Simulation summary

Calculations on a two-dimensional (2D) nanosheet of molybdenum sulfide selenide [C2/m] (1L nanosheet) with HSE06@PBE yield an ionization potential of 5.7 eV.
Calculations on the (010) surface of InGaAl2N4 [Cm] (8.1 Å film) with HSE06@PBE yield an ionization potential of 6.3 eV.
With DFT-PBE, we obtain for the B₂NP (112̄0) surface [P3m1] (7.2 Å thick film) an ionization potential of 4.9 eV.
Calculations on the AgAlSeTe (010) surface [Cc] (13.2 Å thick film) with DFT-PBE yield an ionization potential of 5.4 eV.
Calculations on the BePdF₆ (112̄0) surface [R3̄] (4.8 Å thick film) with DFT (LDA) yield an ionization potential of 9.5 eV.
With PBE+D3, we obtain for a (11-20) film of MgZnSe2 (about 8 Å thick ({110} on the underlying cubic axes)) an ionization potential of 6.0 eV.
Calculations on the AlGaO₃ (0001) surface [R3̄] (13.3 Å thick film) with DFT-PBEsol yield an ionization potential of 6.7 eV.
With DFT (LDA), we obtain for a two-dimensional (2D) nanosheet of ZrSSe [P3m1] (number of layers: 4) (remark: doubtful) an ionization potential of 5.8 eV.